Simulation summary

a (110)-oriented LiZrRhPb surface in F-43m, No. 216 (t_film = 11.5 Å) was studied in r2SCAN+SOC, where its surface energy equals 1.43 J/m2.